{"formula": "orthorhombic niobium tungsten sulfide NbW3S8", "sg": "Pmm2", "xc": "r²SCAN+SOC", "electronic density of states near the Fermi level (within about 0.4 eV) [states/eV per atom]": 0.214}